DFT results

one Al atom on free-standing monolayer 1T-HfS2 with two S vacancies, one in each face and as close as they can be by RPBE on r2SCAN+rVV10 geometries (remark: the same calculation in r2SCAN+rVV10 missed its lab check) -> binding energy at the most stable site, relative to the free atom (positive = bound) 2.32 eV, energy at the top of the pass-through barrier, relative to the atom far from the sheet -1.26 eV, energy at the most stable site relative to an adatom on the pristine sheet -0.27 eV, energy of the penetration transition state referenced to the adatom on the pristine sheet 0.78 eV
isolated Ag atom on substrate-free 1H-MoSe2 single layer with a through-thickness Se divacancy, one Se atom missing from each face at the same lateral site by HSE06+rVV10 on r2SCAN+rVV10 geometries (remark: the same calculation in r2SCAN+rVV10 missed its lab check) -> binding energy at the most stable site, relative to the free atom (positive = bound) 2.56 eV, energy at the top of the pass-through barrier, relative to the atom far from the sheet -0.31 eV, energy at the most stable site relative to an adatom on the pristine sheet -1.83 eV, energy of the penetration transition state referenced to the adatom on the pristine sheet 0.42 eV